Computed values

Task: estimate the rev-vdW-DF2 result for atomic I adsorbed on Ir(111) precovered with 13.6 F per nm² (1.03 nm² cell).
Answer: shortest I–Ir bond length between adsorbate and surface 2.65 Å

Task: estimate the DFT-r2SCAN result for an In atom (bonded to 6 O at 2.10 to 2.29 Å) in amorphous In-Ga-Zn oxide (In:Ga:Zn = 3:2:1) (defect-free, quenched sample 7) (remark: such values missed their lab check, which had only other elements; a learned potential made the glass).
Answer: nuclear quadrupole interaction constant C_Q(¹¹⁵In) -162 MHz and electric field gradient asymmetry parameter 0.67